P diffusion along the (21-31) twin boundary in hcp Ru by r2SCAN meta-GGA (remark: this method missed its lab check) → E_seg relative to the most stable bulk Ru site (negative = bound) -2.00 eV